Simulation summary

1. Cs2K2ZnAs2 (R-3m): DFT (PBEsol) (remark: doubtful) average high-frequency dielectric constant 5.362, long-wavelength index of refraction (isotropic average) 2.316
2. ordered Mg0.25Zn0.75SiAs2 (P1, #1): DFT (PBEsol) (remark: doubtful) average high-frequency dielectric constant 12.01, long-wavelength index of refraction (isotropic average) 3.465
3. Sr2Mg3O5 (Immm): r2SCAN meta-GGA average high-frequency dielectric constant 3.432, long-wavelength index of refraction (isotropic average) 1.853
4. MgGa2HfO6 (R3, #146), uniaxial strain ε = -2.4% along [11-20]: r2SCAN+D3(BJ)-ATM average high-frequency dielectric constant 3.924, long-wavelength index of refraction (isotropic average) 1.981
5. NaAg2ScCl6 (R-3), +2% uniaxial strain along [1-100]: r2SCAN+D3(BJ) average high-frequency dielectric constant 3.429, long-wavelength index of refraction (isotropic average) 1.852
6. Sn2Pb4SiO8 (I-4m2, #119): DFT (PBEsol) average high-frequency dielectric constant 5.492, long-wavelength index of refraction (isotropic average) 2.344, Δn (n_e − n_o) -0.029
7. Rb3LuCl6 (R-3): DFT (PBEsol) average high-frequency dielectric constant 2.526, long-wavelength index of refraction (isotropic average) 1.589, Δn (n_e − n_o) 0.010
8. Ba6ZrS8 (Fm-3m): r2SCAN meta-GGA average high-frequency dielectric constant 4.410, long-wavelength index of refraction (isotropic average) 2.100, Δn (n_e − n_o) 0.000
9. rock-salt MgSe (Fm-3m, #225): PBEsol+D4 average high-frequency dielectric constant 6.668, long-wavelength index of refraction (isotropic average) 2.582, Δn (n_e − n_o) 0.000 [observed: electronic permittivity = 5.95 (rock-salt), refractive index = 2.48 (halite type, at 589 nm)]
10. K3Sc3Te5Se (Cm, #8): r2SCAN meta-GGA average high-frequency dielectric constant 6.839, long-wavelength index of refraction (isotropic average) 2.615
11. SrBiBS4 (C2/m, #12): DFT (PBEsol) average high-frequency dielectric constant 7.853, long-wavelength index of refraction (isotropic average) 2.802
12. BeZn3S2Se2 (Cmm2): AK13 average high-frequency dielectric constant 5.163, long-wavelength index of refraction (isotropic average) 2.272
13. ordered Cs0.5Rb0.5NaS (P4mm, #99): r2SCAN meta-GGA average high-frequency dielectric constant 3.434, long-wavelength index of refraction (isotropic average) 1.853, Δn (n_e − n_o) 0.005
14. ordered In0.75Ga0.25Te0.25Se0.75 (Pm, #6): r2SCAN meta-GGA average high-frequency dielectric constant 10.70, long-wavelength index of refraction (isotropic average) 3.271
15. ordered Ba0.5Sr0.5ZrO3 (I-42m, #121): AM05 average high-frequency dielectric constant 4.792, long-wavelength index of refraction (isotropic average) 2.189, Δn (n_e − n_o) 0.027
16. ordered NaBeAs0.5P0.5 (Imma, #74): AM05 average high-frequency dielectric constant 7.947, long-wavelength index of refraction (isotropic average) 2.819
17. Li2TlRhO4 (P2/m): N12 (remark: doubtful) average high-frequency dielectric constant 6.855, long-wavelength index of refraction (isotropic average) 2.618
18. AgBC4P2N2 (Cmm2, #35): r2SCAN meta-GGA average high-frequency dielectric constant 3.015, long-wavelength index of refraction (isotropic average) 1.736
19. Cs2GeF2Cl4 (I4/mmm, #139), +1% (001) biaxial strain: r2SCAN meta-GGA average high-frequency dielectric constant 2.424, long-wavelength index of refraction (isotropic average) 1.557, Δn (n_e − n_o) -0.058
20. BaSrCdMoO6 (F-43m, #216): EV93 average high-frequency dielectric constant 4.810, long-wavelength index of refraction (isotropic average) 2.193, Δn (n_e − n_o) 0.000
21. BeCd3Se4 (I-42m, #121): DFT (PBEsol) (remark: doubtful) average high-frequency dielectric constant 7.395, mean phonon thermal conductivity κ_ph at a temperature of 300 K 5.138 W/m·K, κ_L perpendicular to c at 300 K 5.327 W/m·K, κ_L along the c axis at 300 K 4.760 W/m·K, lattice thermal conductivity (κ_xx + κ_yy + κ_zz)/3 at 300 K with one isotope per element 5.286 W/m·K, long-wavelength index of refraction (isotropic average) 2.719
22. Ac4N2Se2O (Cm, #8): r2SCAN meta-GGA average high-frequency dielectric constant 5.360, long-wavelength index of refraction (isotropic average) 2.315
23. Na2CdSnSe3S (P1): r2SCAN+D3(BJ) average high-frequency dielectric constant 4.656, long-wavelength index of refraction (isotropic average) 2.158
24. Mg2S3O (P21): r2SCAN+D3(BJ)-ATM average high-frequency dielectric constant 5.148, long-wavelength index of refraction (isotropic average) 2.269
25. Ba3SnS4 (Pmm2, #25): DFT (PBEsol) (remark: doubtful) average high-frequency dielectric constant 7.094, long-wavelength index of refraction (isotropic average) 2.663
26. ordered ThNBr0.5Cl0.5 (P4mm, #99): DFT (PBEsol) average high-frequency dielectric constant 6.355, long-wavelength index of refraction (isotropic average) 2.521, Δn (n_e − n_o) -0.171
27. ordered Hg0.25Zn0.75Se (P-43m, #215): EV93 (remark: doubtful) average high-frequency dielectric constant 7.304, long-wavelength index of refraction (isotropic average) 2.703
28. BeCdSeTe (Pmm2, #25), uniaxial strain ε = +1.5% along [001]: DFT (PBEsol) (remark: doubtful) average high-frequency dielectric constant 7.993, long-wavelength index of refraction (isotropic average) 2.827
29. Ba2YAu5S6 (C2/m, #12), keeping the Ba2YAg5S6 lattice: r2SCAN meta-GGA (remark: doubtful) average high-frequency dielectric constant 8.445, long-wavelength index of refraction (isotropic average) 2.906
30. ordered FrRb3Te0.5Se1.5 (Fmm2, #42): DFT (PBEsol) average high-frequency dielectric constant 3.623, long-wavelength index of refraction (isotropic average) 1.903
31. IrPTe (Pmn21, #31): DFT (PBEsol) (remark: doubtful) average high-frequency dielectric constant 18.54, mean phonon thermal conductivity κ_ph at a temperature of 300 K 43.60 W/m·K, lattice thermal conductivity (κ_xx + κ_yy + κ_zz)/3 at 300 K with one isotope per element 46.66 W/m·K, long-wavelength index of refraction (isotropic average) 4.306
32. IrSbP (P21/c, #14): r2SCAN meta-GGA (remark: doubtful) average high-frequency dielectric constant 17.46, long-wavelength index of refraction (isotropic average) 4.178